First-principles data

Compound & Symmetry & Method & Remark & Result \\
\hline
TaSe3 & P21/m, monoclinic & HSE06 + spin-orbit coupling & - & 900 K thermoelectric power (TEP) without doping 5 μV K⁻¹ \\
Ba3TeS2 & P-3m1 & HSE06 + spin-orbit coupling & - & 900 K thermoelectric power (TEP) without doping -726 μV K⁻¹ \\
GeNb2O6 & Cc & r2SCAN + spin-orbit coupling & - & 900 K thermoelectric power (TEP) without doping 139 μV K⁻¹ \\
Ag3SbSe4 & I-42m, tetragonal & HSE06 + spin-orbit coupling & - & 300 K thermoelectric power (TEP) without doping -583 μV K⁻¹; 600 K thermoelectric power (TEP) without doping -274 μV K⁻¹; 900 K thermoelectric power (TEP) without doping -171 μV K⁻¹ \\
LaAuSb2 & P4/nmm, tetragonal & r2SCAN + spin-orbit coupling & The undoped crystal's own electrons and holes change the coefficient by 10 μV/K or more up to 10²¹ per cm³ at 300 K, up to 10²¹ at 600 K and up to 10²¹ at 900 K, and the second set's often at heavier doping and lower temperature too. Those values, of which some even have their sign reversed, hang on the overlap, and on giving electrons and holes the same relaxation time. r2SCAN can close a real gap. HSE06 gives these bands no gap & 300 K thermoelectric power (TEP) without doping -12 μV K⁻¹; 600 K thermoelectric power (TEP) without doping -20 μV K⁻¹ \\
Ba4Bi2O & I4/mmm, tetragonal & r2SCAN + spin-orbit coupling & The undoped crystal's own electrons and holes change the coefficient by 10 μV/K or more up to 10¹⁸ per cm³ at 600 K and up to 10¹⁹ at 900 K, and the second set's often at heavier doping and lower temperature too. Those values hang on the gap, and on giving electrons and holes the same relaxation time. r2SCAN usually makes a gap too narrow. HSE06 gives these bands a gap of 0.48 eV & 900 K thermoelectric power (TEP) without doping 5 μV K⁻¹ \\
RuBi4I2 & I4/m & r2SCAN + spin-orbit coupling & The undoped crystal's own electrons and holes change the coefficient by 10 μV/K or more up to 10¹⁹ per cm³ at 600 K and up to 10²⁰ at 900 K, and the second set's often at heavier doping and lower temperature too. Those values, of which some even have their sign reversed, hang on the gap, and on giving electrons and holes the same relaxation time. r2SCAN usually makes a gap too narrow. HSE06 gives these bands a gap of 0.83 eV & 300 K thermoelectric power (TEP) without doping -586 μV K⁻¹ \\
HfNI & R-3m, rhombohedral & HSE06 + spin-orbit coupling & - & 600 K thermoelectric power (TEP) without doping 263 μV K⁻¹ \\